Simulation summary

At the r2SCAN with independent particles and HSE06's gap level, chalcopyrite zinc germanium phosphide (gap: HSE06, wavelength: 589, thickness: 500) shows a spread in the absorption edge across light polarizations of 0.08 eV, an α(589 nm) of 0.00 per μm, a theoretical maximum solar cell efficiency for a film 500 nm thick of 11.7 % and an IPA optical dielectric constant of 9.95. As measured, it has an electronic permittivity of 10.07 (chalcopyrite).